First-principles data

Q: What does HSE06-D3(BJ)//r²SCAN+rVV10 give for the reaction [C2H2N3]* + Ru(EtCp)2 → EtCp* + [C2H2N3]Ru(EtCp) (Ru(EtCp)2 = bis(ethylcyclopentadienyl)ruthenium) at a full inhibitor layer of 1,2,4-triazole (bound by triazole + OH* → C2H2N3* + H2O; 3.4 per nm²) on amorphous SiO2 with 4.1 OH per nm² (1.45 nm² cell) (remark: not checked against measurements; one patch of a glass that a learned potential made; the by-product is still bonded; the slab has a lower form)?
A: The reaction energy (from the separated reactants to an intermediate that still holds the by-product) is 1.33 eV.

Task: estimate the rev-vdW-DF2 result for the reaction SiH3I* → SiH2I* + H* on Si-terminated CoSi2(111) (remark: not checked against measurements).
Answer: reaction energy (each species adsorbed separately) -1.11 eV

Task: estimate the r²SCAN+rVV10 result for the etch step *WF3 + *F → WF4(g) (the W is an adatom, and takes F from the terrace) on F-covered W(110) (0.9 F atoms per nm² on the terrace) (1.13 nm² cell) (remark: not checked against measurements; a structure isn't fully relaxed).
Answer: reaction energy (to the separated products) 5.16 eV and desorption energy of the gaseous product 4.84 eV

Q: What does optB88-vdW//rev-vdW-DF2 give for F loss from SiF$_{4}$* to form SiF$_{3}$* and F* on the Si-terminated (112) facet of tetragonal-phase MoSi$_{2}$ already carrying 7.3 Si adatoms per nm² (1.24 nm² cell) (remark: not checked against measurements; the surface itself rearranges; the layer rearranges into a lower form than its reference; the search may have missed a lower arrangement of the layer)?
A: The reaction energy (each species adsorbed separately) is -0.56 eV.

Task: estimate the optB88-vdW//rev-vdW-DF2 result for B2(a) → 2 B(a) over Ir(111) (remark: not checked against measurements).
Answer: reaction energy (each species adsorbed separately) -0.16 eV

Q: What does r²SCAN+rVV10//rev-vdW-DF2 give for the reaction SiF3* → SiF2* + F* on Si-terminated tetragonal WSi2(112) (remark: not checked against measurements)?
A: The reaction energy (each species adsorbed separately) is -0.14 eV.

Task: estimate the r²SCAN+rVV10 result for the reaction N-H* + Ta(NMe2)5 → N-Ta(NMe2)4* + HNMe2 (Ta(NMe2)5 = pentakis(dimethylamido)tantalum) on amorphous Si3N4 with 4.3 NH2 and 4.3 NH per nm² (1.16 nm² cell) (remark: not checked against measurements; its edge-sharing tetrahedra may be unusually reactive; one patch of a glass that a learned potential made; the slab has a lower form).
Answer: reaction energy (from the separated reactants to the adsorbed products) -1.17 eV, reaction energy (from the separated reactants to the separated products) -0.52 eV, reaction energy (from the separated reactants to the separated products, with the surface annealed) -0.69 eV and desorption energy of the gaseous product 0.65 eV

Q: What does rev-vdW-DF2 give for the elementary step C$_{2}$H$_{4}$* → 2CH$_{2}$* on Ti$_{5}$Si$_{3}$(0001) (Si/Ti-terminated) (remark: not checked against measurements; the program warned about an electronic state)?
A: The reaction energy (each species adsorbed separately) is -0.51 eV.

Q: What does optB88-vdW//rev-vdW-DF2 give for the Langmuir–Hinshelwood step cyclo[C(CHCH$_{3}$)CHCHCHCH](a) + O(a) → cyclo[C(CHCH$_{2}$)CHCHCHCH](a) + OH(a) over Rh(211) (remark: not checked against measurements)?
A: The reaction energy (each species adsorbed separately) is -0.42 eV.

Q: What does rev-vdW-DF2//r²SCAN+rVV10 give for the reaction Hf(NMe2)4 → C8H23HfN4* + H* (by C-H scission; Hf(NMe2)4 = tetrakis(dimethylamido)hafnium) at a full inhibitor layer of CF3COOH (bound by CF3COOH → C2O2F3* + ½ H2; 6.3 per nm²) on bare Ru(0001) (1.57 nm² cell) (remark: not checked against measurements; other bonds change too; the inhibitors move aside, over an unknown barrier)?
A: The reaction energy (from the separated reactants to the adsorbed products) is 1.25 eV.

Q: What does RPBE//rev-vdW-DF2 give for the reaction SiHN(CH3)2* → N(CH3)2* + SiH* on Si-terminated TaSi2(10-12) (remark: not checked against measurements)?
A: The reaction energy (each species adsorbed separately) is -0.26 eV.

Task: estimate the HSE06-D3(BJ)//r²SCAN+rVV10 result for the reaction B2H6 → B2H5* + H* (opening one of the surface's Si-Si bonds) on Si(100) (2×1) reconstructed surface with every dimer atom capped by one H (1.18 nm² cell) (remark: not checked against measurements).
Answer: reaction energy (from the separated reactants to the adsorbed products) 0.56 eV

Q: What does RPBE//rev-vdW-DF2 give for the surface dissociation step CH$_{3}$CHCH* + * → CH$_{3}$CCH* + H* on Ni/Si-terminated NiSi(111) (remark: not checked against measurements)?
A: The reaction energy (each species adsorbed separately) is 0.06 eV.

Task: estimate the optB88-vdW//rev-vdW-DF2 result for the reaction HCOOH* + Br* → HCOO* + HBr* on Mo(321) (remark: not checked against measurements).
Answer: reaction energy (each species adsorbed separately) 1.28 eV

Task: estimate the optB88-vdW//rev-vdW-DF2 result for CCHCHCHC* → CHCHCHC* + C* on Ru/Si-terminated RuSi(110) (CsCl structure) (remark: not checked against measurements).
Answer: reaction energy (each species adsorbed separately) 0.78 eV

Q: What does optB88-vdW//rev-vdW-DF2 give for cleavage of bromine from surface-bound MoBr$_{3}$, with MoBr$_{2}$ and Br both staying adsorbed, on Mo$_{3}$Si(110) terminated by silicon (remark: this method puts whole depositions too far uphill)?
A: The reaction energy (each species adsorbed separately) is 0.02 eV.